Co3 Fe2 Sn1 (P-3m1, No. 164) by r²SCAN => relative gain in the moments on expanding the lattice by 1% in volume 0.28 %